Computed values

HSE06 run on (110) RhAg3Zn4 surface [P4/mmm], film thickness 4.3 Å finished: computed E_gap = 0.00 eV
PBEsol run on W5Ag, (010) slab, film thickness ~14 Å, {100}-oriented with respect to the parent cubic axes, Re in place of the outermost W finished: computed E_gap = 0.00 eV
HSE06 run on (010) In2Ga2BAs5 surface [Cm], film thickness 4.0 Å finished: computed E_gap = 2.07 eV
HSE06 run on Ti4Ru5Sn [P4/mmm], (110) surface, 6.5 Å film finished: computed E_gap = 0.00 eV